Calculated properties

* monoclinic Hf0.5Zr0.5O2 (P21/c), on a (001) polar-phase template at +1% epitaxial strain, in its own energetically favored orientation, one Hf16Zr16O64 quasirandom configuration: r2SCAN+rVV10 Z*(Hf), mean 5.18 e, Z*(Zr), mean 5.25 e, Z*(O), mean -2.61 e